CaLu2ZrSeS5 (P1) by r2SCAN+rVV10 -> shear modulus 32 GPa, Young's modulus 78 GPa
YPdIn2 (Cmcm) by r²SCAN -> shear modulus 41 GPa, Young's modulus 107 GPa
Na17BaMg18RhBi17 (Cm) by r2SCAN+rVV10 -> shear modulus 15 GPa, Young's modulus 38 GPa
BaCd₄Al₁₂S₂₁ (Fmm2) by r2SCAN+rVV10 -> shear modulus 23 GPa, Young's modulus 57 GPa
Re4TcC3 (P-6m2) by r²SCAN -> shear modulus 270 GPa, Young's modulus 667 GPa
NiHg₃ (Fmmm) by r²SCAN -> shear modulus 33 GPa, Young's modulus 86 GPa
WMo₂C₃ (P4/mmm) by r²SCAN -> shear modulus 124 GPa, Young's modulus 326 GPa
HgCdSeS (I212121) by r2SCAN+rVV10 -> shear modulus 14 GPa, Young's modulus 39 GPa